Calculated properties

When diffusion of the pair of substitutional Mg and a vacancy on Si sites along the (011) twin boundary in C54 TiSi2 (with a the shortest axis and c the longest) is calculated with RPBE (remark: not checked against measurements), the segregation energy from the same defect in bulk TiSi2 (negative if bound) is -0.73 eV.